First-principles data

1. rhombohedral Hf2ZrS6 (R-3), -1% biaxial strain in the (0001) plane: SevenNet-0+D3(BJ) (machine-learned potential) average volume per atom 21.3 Å³/atom
2. trigonal La2YSc3O9 (P3m1): r²SCAN average volume per atom 13.2 Å³/atom